DFT results

[PBE+D3(BJ)] BiSb₃Se₄Te₂ [Pm], freestanding sheet, 2L: energy of cleavage = 0.42 J/m^2
[LDA] BN [P6̄m2], freestanding sheet, 2L: energy of cleavage = 0.16 J/m^2